Simulation summary

Calculations on monoclinic YGdH2O4 (Pm, no. 6) with PBEsol yield a magnetic moment of 0.88 μB per atom.
Calculations on tetragonal TaYO4 (P-4m2, no. 115) with PBE (remark: doubtful) yield an electron effective mass of 0.70 electron masses.
With PBE+U, we obtain for rhombohedral MnFe3Na3O8 (R-3m, no. 166) a formation energy of -1.85 eV per atom.
With vdW-DF-C09, we obtain for orthorhombic Al4CuRh (Cmmm, no. 65) a volume of 16.7 Å³ per atom.